crystal	space group	method	density of states at the Fermi energy including spin-orbit interaction [per eV per atom]
monoclinic Y<sub>6</sub>Sb<sub>5</sub>Se	C2/m	r2SCAN+rVV10	0.19